Simulation summary

## Zr7SnNb2C4N6 in P1, close pair
PET-OMat-S (machine-learned potential) results
pair binding energy (negative = bound): 0.162 eV